Calculated properties

| Crystal | Symmetry | Theory | Remark | Highest phonon wavenumber at q = 0 (without LO–TO splitting) [cm-1] |
|---|---|---|---|---|
| Mn2Fe5Co | P3m1 | MEAM (force field) | without LO-TO splitting | 274 |
| W2Ru7Pt | P3m1 | SevenNet-0 (machine-learned potential) | without LO-TO splitting | 234 |
| ScZrNi4Al2 | P-6m2 | DFT (PBEsol) | without LO-TO splitting | 356 |
| Mg4LaIn3 | P4/mmm | DFT (PBEsol) | without LO-TO splitting | 244 |
| W2Nb2C3 | C2/m | PET-MAD-S 1.6 (machine-learned potential) | without LO-TO splitting | 691 |
| sodium hexafluorotantalate | P4_2/mcm | PET-MAD-S 1.6 (machine-learned potential) | without LO-TO splitting | 679 |
| SrPtSi3 | I4mm | PET-OMat-S (machine-learned potential) | without LO-TO splitting | 359 |
| Ca2CPNIBr | Pm | MACE-MPA-0 (machine-learned potential) | without LO-TO splitting | 1946 |